DFT results

Task: estimate the r²SCAN result for Ti segregated at the fcc Al Σ5 (210)[001] symmetric tilt GB (segregant areal density 1.12 nm^-2) (remark: this method missed its lab check).
Answer: most negative segregation energy among the sites, from the most stable site in bulk Al (negative = attractive) -0.19 eV